formula; symmetry; theory; remark; ΔE_f [eV/atom]
TiIrHgAl; F4̄3m; r²SCAN; -; -0.38
Ta₂NbSi; Ama2; PET-MAD-S 1.6 (machine-learned potential); -; -0.35
Au₂AgAl; P4/mmm; PBEsol; -; -0.27
W5Fe; P4/mmm; MS2; doubtful: it includes the strain energy of another functional's geometry; 0.07
KNa₅H₄F₂; Cm; r2SCAN+D3(BJ); doubtful: it includes the strain energy of another functional's geometry; -1.18
InGeSbTe₃; P3m1; vdW-DF3-opt1; -; -0.15
Al4AsSb3; P3m1; PBEsol; -; -0.16
Ca₃MgSc₂Ag₆; I4mm; PET-OMAD-S (machine-learned potential); -; -0.27
Mg₂ZnSSeTe; C2; MACE-MPA-0 (machine-learned potential); -; -0.99
KLaZr₂O₆; P4/mmm; SevenNet-0 (machine-learned potential); -; -3.17
TaSi₂CGe₂; Imm2; r²SCAN; -; 0.27
CdZn₄S₄Te; R3m; LDA; -; -0.72